First-principles data

clean Ru(0001) surface, reaction [C5H6O2]H* + CoCp2 → [C5H6O2]Co(C5H5)* + CpH (CoCp2 = bis(cyclopentadienyl)cobalt) at a full inhibitor layer of acetylacetone (enol) (bound by Hacac → C5H7O2* + ½ H2; 2.5 per nm²), less one molecule per cell,, 1.57 nm² cell, gas at 10 Pa / transition-state theory on r2SCAN+rVV10 (remark: not checked against measurements; a structure isn't fully relaxed; from a constrained structure, not a true saddle; with estimated vibrations) / log10 of the prefactor of the reaction from the adsorbed state in s⁻¹ at 250 °C: 11.7 / log k (base 10, k in s⁻¹) for the surface reaction from the adsorbed state at 250 °C: -9.8
bare Rh(111), reaction MoO2Cl2 → MoO2Cl* + Cl* at a full inhibitor layer of aniline (bound by aniline → C6H6N* + ½ H2; 3.0 per nm²), less one molecule per cell,, 0.99 nm² cell, gas at 10 Pa / transition-state theory on rev-vdW-DF2//r2SCAN+rVV10 (remark: not checked against measurements; its electronic state is in doubt; r2SCAN+rVV10's magnetism here may be an artefact; with estimated vibrations) / activation energy of the reaction from the adsorbed state, from the local Arrhenius slope at 400 °C: 1.03 eV / log k (base 10, k in s⁻¹) for the surface reaction from the adsorbed state at 400 °C: 5.5 / log10 of the reverse rate constant in s⁻¹ at 400 °C: 12.2 / log10 of the forward rate per site in s⁻¹ at 400 °C, ignoring the reverse reaction: 4.1
amorphous Al2O3 surface with 7.2 F atoms per nm², reaction F* + Hf(NEtMe)4 → NEtMe* + HfF(NEtMe)3 (Hf(NEtMe)4 = tetrakis(ethylmethylamido)hafnium), 2.22 nm² cell / r2SCAN+rVV10 (remark: this method missed its lab check on barriers; a lower path may exist; one patch of a glass that a learned potential made; the saddle may be that of another motion; the slab has a lower form) / energy of the transition state with respect to the separated reactants: -0.41 eV
chlorinated monoclinic HfO2(-111), with 2.3 terminal Cl and 6.9 bridging Cl per nm², tetrakis(ethylmethylamido)hafnium adsorbed, 1.31 nm² cell, gas at 10 Pa / transition-state theory on rev-vdW-DF2//r2SCAN+rVV10 (remark: not checked against measurements; includes the strain of a crowded layer) / log10 of the equilibrium fractional coverage by the intact molecule at 250 °C, ignoring reactions: -9.2
bare W(110), reaction WF6 → WF5* + F* at a full inhibitor layer of butanethiol (bound by BuSH → C4H9S* + ½ H2; 6.1 per nm²), 1.48 nm² cell, gas at 10 Pa / transition-state theory on rev-vdW-DF2//r2SCAN+rVV10 (remark: not checked against measurements; from a constrained structure, not a true saddle; its electronic state is in doubt; the adsorbed precursor is ionized, so this holds only at about one per cell; the final products' energy is unknown; the inhibitors move aside, over an unknown barrier; the top may be a constrained point on the way into the layer; with estimated vibrations) / log10 of the net turnover frequency in s⁻¹ at 250 °C, neglecting competing reactions: -25.5 / log10 of the net turnover frequency in s⁻¹ at 400 °C, neglecting competing reactions: -19.7 / log10 of the net turnover frequency in s⁻¹ at 550 °C, neglecting competing reactions: -16.0
(0001) face of 4H-SiC with a single hydrogen atom on every outermost silicon, reaction Si-H* + HfCp(NMe2)3 → Si-NMe2* + HfH(C5H5)(NMe2)2 (HfCp(NMe2)3 = (cyclopentadienyl)tris(dimethylamido)hafnium), 0.98 nm² cell, gas at 10 Pa / transition-state theory on ωB97M-V//r2SCAN+rVV10 (remark: r2SCAN+rVV10 missed its lab check on sticking probabilities; on the hexagonally stacked one of this polytype's two terraces; with estimated vibrations) / log10 of the net turnover frequency in s⁻¹ at 150 °C, neglecting competing reactions: -27.8 / log10 of the net turnover frequency in s⁻¹ at 250 °C, neglecting competing reactions: -23.4 / log10 of the net turnover frequency in s⁻¹ at 350 °C, neglecting competing reactions: -20.3 / log10 of the net turnover frequency in s⁻¹ at 450 °C, neglecting competing reactions: -18.0
bare Cu(111), reaction Ru(tmm)(CO)3 → Ru(tmm)(CO)2* + CO* (Ru(tmm)(CO)3 = tricarbonyl(trimethylenemethane)ruthenium) at a full inhibitor layer of hexanethiol (bound by HexSH → C6H13S* + ½ H2; 6.1 per nm²), 1.48 nm² cell, gas at 10 Pa / transition-state theory on optB88-vdW//r2SCAN+rVV10 (remark: not checked against measurements; a surface atom is drawn up, over an unknown barrier; from a constrained structure, not a true saddle; the final products' energy is unknown; with estimated vibrations) / log10 of the net turnover frequency in s⁻¹ at 150 °C, neglecting competing reactions: -99.0 / log10 of the net turnover frequency in s⁻¹ at 250 °C, neglecting competing reactions: -80.3 / log10 of the net turnover frequency in s⁻¹ at 350 °C, neglecting competing reactions: -67.6
amorphous SiO2 with 4.1 OH per nm², reaction O-[C3H9Si]* + Mn(iPr-amd)2 → O-Mn(iPr-amd)* + [C3H9Si]iPr-amd (Mn(iPr-amd)2 = bis(N,N'-diisopropylacetamidinato)manganese) at a full inhibitor layer of (dimethylamino)trimethylsilane (bound by SiMe3(NMe2) + H* → SiC3H9* + C2H7N; 2.8 per nm²), less one molecule per cell,, 1.45 nm² cell / HSE06-D3(BJ)//r2SCAN+rVV10 (remark: not checked against measurements; a higher saddle may lie on the way; an unconfirmed saddle; one patch of a glass that a learned potential made; the slab has a lower form) / energy of the transition state with respect to the separated reactants: 2.20 eV
clean TiN(100), reaction [CH3O3S]* + MoCl5 → Cl* + [CH3O3S]MoCl4* at a full inhibitor layer of methanesulfonic acid (bound by MeSO3H → CH3SO3* + ½ H2; 5.6 per nm²), less one molecule per cell,, 1.78 nm² cell / optB88-vdW//r2SCAN+rVV10 (remark: not checked against measurements; from a constrained structure, not a true saddle) / energy of the transition state with respect to the separated reactants: 2.63 eV
theta-TaN(0001), NH-terminated, with NH filling all sites of the next N layer, bis(ethylcyclopentadienyl)ruthenium adsorbed, 0.89 nm² cell / RPBE//r2SCAN+rVV10 (remark: not checked against measurements; a structure isn't fully relaxed; crowded by its periodic images; its electronic state is in doubt) / ΔE_ads for the molecularly adsorbed state (negative = stable): 0.49 eV
amorphous WO3 with 4.1 × 10¹⁴ OH/cm² (model of W native oxide), MoCl5 adsorbed on a full inhibitor layer of ethanol (bound by EtOH + OH* → C2H5O* + H2O; 3.4 per nm²), 1.46 nm² cell, gas at 10 Pa / transition-state theory on optB88-vdW//r2SCAN+rVV10 (remark: not checked against measurements; one patch of a glass that a learned potential made; with estimated vibrations) / log10 of the equilibrium fractional coverage by the intact molecule at 400 °C, ignoring reactions: -5.4
a-InGaZnO4 with an OH site density of 6.9 sites/nm², (cyclopentadienyl)tris(dimethylamido)hafnium adsorbed, 1.16 nm² cell / rev-vdW-DF2//r2SCAN+rVV10 (remark: not checked against measurements; one patch of a glass that a learned potential made; the slab has a lower form) / ΔE_ads for the molecularly adsorbed state (negative = stable): -2.13 eV
bare Co(0001), reaction Ru(cymene)(chd) → Ru(cymene)* + chd* (Ru(cymene)(chd) = (1,3-cyclohexadiene)(p-cymene)ruthenium), 1.47 nm² cell / r2SCAN+rVV10 (remark: this method missed its lab check on barriers) / energy of the transition state with respect to the separated reactants: -0.44 eV
β-Si3N4(0001) with 6.0 Si-H/nm² and 6.0 NH/nm², reaction Si-H* + MoCl5 → Si-MoCl4* + HCl, 1.50 nm² cell / optB88-vdW//r2SCAN+rVV10 (remark: r2SCAN+rVV10 missed its lab check on barriers; an approximate top, which may be no true saddle) / energy of the transition state with respect to the separated reactants: 0.50 eV
bare TiC(100), reaction Hf(NMe2)4 → C8H23HfN4* + H* (by C-H scission; Hf(NMe2)4 = tetrakis(dimethylamido)hafnium) at a full inhibitor layer of butanethiol (bound by BuSH → C4H9S* + H*; 2.5 per nm²), 1.21 nm² cell / r2SCAN+rVV10 (remark: an unconfirmed saddle) / q_Bader of the reacting H atom at the transition state: 0.14 e
wurtzite CoO(0001) with 5.7 bridging OH per nm² (a model of cobalt's native oxide), HfCl4 adsorbed on a full inhibitor layer of 3-hexyne (bound by hexyne + H* → C6H11*; 2.8 per nm²), less one molecule per cell,, 1.40 nm² cell, gas at 10 Pa / transition-state theory on HSE06-D3(BJ)//r2SCAN+rVV10 (remark: not checked against measurements; with estimated vibrations) / log10 of the equilibrium fractional coverage by the intact molecule at 250 °C, ignoring reactions: 0.0
bare Mo(110), reaction AlCl3 → AlCl3* (between the inhibitors) at a full inhibitor layer of butanethiol (bound by BuSH → C4H9S* + ½ H2; 5.9 per nm²), less one molecule per cell,, 1.54 nm² cell, gas at 10 Pa / transition-state theory on optB88-vdW//r2SCAN+rVV10 (remark: not checked against measurements; from a constrained structure, not a true saddle; the top may be a constrained point on the way into the layer; with estimated vibrations) / log10 of the net turnover frequency in s⁻¹ at 150 °C, neglecting competing reactions: 0.0 / log10 of the net turnover frequency in s⁻¹ at 250 °C, neglecting competing reactions: 0.0 / log10 of the net turnover frequency in s⁻¹ at 350 °C, neglecting competing reactions: 0.0
a-Ta2O5:OH (4.7 per nm²) with Ru(chd)(CO)2* from the Ru(chd)(CO)3 → Ru(chd)(CO)2* + CO step, reaction Ru(chd)(CO)2* + H2 → Ru(chd)(CO)(H2)* + CO, 1.27 nm² cell, gas at 10 Pa / transition-state theory on r2SCAN+rVV10 (remark: not checked against measurements; one patch of a glass that a learned potential made; the ligand could probably leave far faster unaided; the precursor's own reaction is doubtful; the slab has a lower form; with estimated vibrations) / log10 of the prefactor of the reaction from the adsorbed state in s⁻¹ at 250 °C: 11.5 / log k (base 10, k in s⁻¹) for the surface reaction from the adsorbed state at 250 °C: -5.6
amorphous MoO3 with 4.1 OH per nm² (a model of molybdenum's native oxide), carrying the product of MoOCl4 → MoOCl3* + Cl*, H2 adsorbed, 1.46 nm² cell / optB88-vdW//r2SCAN+rVV10 (remark: not checked against measurements; one patch of a glass that a learned potential made; the precursor's own reaction is doubtful) / ΔE_ads for the molecularly adsorbed state (negative = stable): -0.03 eV
clean NiAl(110), reaction [C6H6N]* + Ru(EtCp)2 → EtCp* + [C6H6N]Ru(EtCp) (Ru(EtCp)2 = bis(ethylcyclopentadienyl)ruthenium) at a full inhibitor layer of aniline (bound by aniline → C6H6N* + ½ H2; 4.3 per nm²), 0.92 nm² cell, gas at 10 Pa / transition-state theory on optB88-vdW//r2SCAN+rVV10 (remark: not checked against measurements; a structure isn't fully relaxed; a surface atom is drawn up, over an unknown barrier; from a constrained structure, not a true saddle; the final products' energy is unknown; with estimated vibrations) / log10 of the net turnover frequency in s⁻¹ at 150 °C, neglecting competing reactions: -49.2 / log10 of the net turnover frequency in s⁻¹ at 250 °C, neglecting competing reactions: -39.9 / log10 of the net turnover frequency in s⁻¹ at 350 °C, neglecting competing reactions: -33.5